First-principles data

interstitial H near the interface of Al2O3 on As-terminated GaAs(001) (7.3 Å into the GaAs from interface 2, the lower As-terminated (001) face of GaAs against Al2O3, bonded to 1 As + 1 Ga at charge +1, bonded to 1 Ga at charge -1) was studied in DFT (r2SCAN) (remark: one site in one model; its depth differs with its charge; the same calculation in HSE06 missed its lab check), where its defect effective U parameter centered on charge state 0 equals -0.35 eV.
Within DFT (r2SCAN), near-interfacial oxygen vacancy in the Al2SiO5/GaN(0001) system (depth 2.6 Å in a-Al2SiO5 from interface 1 with the Ga face (0001) of GaN, site with 2 Si neighbours) (remark: one site in one model; a nearby site is lower; a lower state of another sort isn't counted; includes a wider rearrangement of the stack; not converged with the cell's size; a lower structure may be missing; the same calculation in HSE06 missed its lab check) is found to have a defect effective U parameter centered on charge state +1 of -0.35 eV.
Within HISS, a Ga vacancy near the interface of pseudomorphic Al0.25Ga0.75N on GaN(0001) (3.6 Å into the GaN from interface 1, the Ga face, (0001), of GaN against Al0.25Ga0.75N, at a site bonded to 4 N) (remark: one site in one model; the defect moves or rebonds away from this site; a broken-symmetry spin state; the same calculation in HSE06 missed its lab check) is found to have a defect effective U parameter centered on charge state +2 of -1.25 eV and a defect effective U parameter centered on charge state +1 of 1.00 eV.
Within hybrid DFT (HSE06), an O vacancy near the SiO2/4H-SiC(1-100) interface (interface 1, depth 0.4 Å into a-SiO2, 2 silicon neighbors) (remark: one site in one model; its rebonding leaves an atom further out short of a bond; involves a charge that breaks a bond of the interface's own; this method missed its lab check) is found to have a defect effective U parameter centered on charge state 0 of 2.62 eV and a defect effective U parameter centered on charge state -1 of 0.51 eV.